Simulation summary

Calculations on the gas-phase dissociative electron attachment e⁻ + InMe3(OH2) → InMe2(OH2) + CH3⁻ with B2GP-PLYP-D3(BJ)//ωB97X-D3(BJ) (remark: not checked against measurements) yield a thermodynamic threshold (T = 0 K) of 2.78 eV.
With PBE0-D3(BJ)//ωB97X-D3(BJ), we obtain for electron-impact ion-pair formation from gas-phase GeHI giving GeH⁺ and I⁻ (remark: not checked against measurements) a thermodynamic threshold (T = 0 K) of 7.75 eV.